DFT results

r2SCAN predicts that rhombohedral ScInS$_{2}$ in R3m (under biaxial strain of -3.6% in the (0001) plane) has a calculated minimum vertical band gap of 1.583 eV.
HSE06 gives trigonal CsBaGaCl$_{6}$ in P312 a calculated minimum vertical band gap of 5.004 eV.